r2SCAN predicts that one sulfur atom introduced into the amorphous Ti$_{37}$Al$_{27}$C$_{36}$ structure (averaged over cells, excluding ZPE) (remark: not checked against measurements; a cell of the glass isn't fully settled; the settled glass's own saddles weren't calculated, which makes the barrier unsure; for H in metallic glasses such barriers are mostly above the measured ones; a learned potential made the glass) has an overall activation barrier per atom for permeation from triplet S$_{2}$ in the gas phase of 0.02 eV.